- Hf4CuGa (101) surface in P4/mcc, No. 124, d_slab = 4.0 Å: r2SCAN+SOC E_vac − E_F 3.74 eV
- TiCoGe (100) surface in Pnma, No. 62, d_slab = 6.1 Å: BEEF-vdW E_vac − E_F 3.45 eV
- Ca2AgN in Cmcm, (110) surface, 10.4 Å film: DFT (LDA) E_vac − E_F 2.75 eV
- Hf2O, (001) film, about 8 Å thick: DFT-HSE06 E_vac − E_F 3.28 eV
- RhMn3Te8, neutral Mn vacancy in a sheet, calculated in a cell of 36 atoms: DFT-HSE06 E_vac − E_F 4.96 eV
- BaRu2Ge2 (100) surface in Fddd, No. 70, d_slab = 6.3 Å: DFT-r2SCAN E_vac − E_F 3.71 eV
- CaNiSi3 (100) surface in I4mm, No. 107, d_slab = 6.1 Å: DFT-PBEsol E_vac − E_F 4.14 eV
- SrRh2Bi2 (010) surface in P21/m, No. 11, d_slab = 4.7 Å: MS0 E_vac − E_F 3.40 eV
- AgNiS2 (11-20) surface in P63/mmc, No. 194, d_slab = 6.6 Å: DFT-r2SCAN E_vac − E_F 5.26 eV
- V8Ru (110) surface in I4/mmm, No. 139, d_slab = 18.8 Å: DFT-HSE06 E_vac − E_F 5.01 eV
- BaNiO2 (100) surface in Cmcm, No. 63, d_slab = 8.4 Å: r2SCAN+rVV10 E_vac − E_F 3.34 eV
- Cu8Si (110) surface in I4/mmm, No. 139, d_slab = 16.0 Å: DFT-PBEsol E_vac − E_F 4.64 eV